## Cs2AsF8 (C2/m)
r2SCAN results
distance to the next valence band of its spin: 0.14 eV
distance to the valence top of the other spin: 0.39 eV